Calculations on the initial uptake of MoCl5 after the inhibitor p-toluidine (100 Pa; a full layer wherever it stays) on bare Mo(110) versus amorphous Si$_3$N$_4$ with 4.3 NH$_2$ and 4.3 NH per nm² (precursor supplied at 10 Pa) with transition-state theory on rev-vdW-DF2//r2SCAN+rVV10 (no better than guessing on published processes) (remark: this method missed its lab check on sticking probabilities; first steps on ideal surfaces, not a film's selectivity; one patch of a glass that a learned potential made; the slab has a lower form; this approach missed its lab check on selectivity; uptake on Mo(110) may be too high; uptake on Si3N4 may be too high) yield a log10 of the uptake selectivity for Mo(110) over Si$_3$N$_4$ (ratio of rates) at 250 °C of 0.0 and a log10 of the uptake selectivity for Mo(110) over Si$_3$N$_4$ (ratio of rates) at 400 °C of 0.5.